{"formula": "hexagonal LuAl3C3", "sg": "P63/mmc, #194", "case": "V_Lu^0 defect, 56-site supercell, all Δμ = 0 relative to the elemental phases", "xc": "SCAN+rVV10", "remark": "doubtful: it includes the strain energy of another functional's geometry", "energy of formation [eV]": 6.70}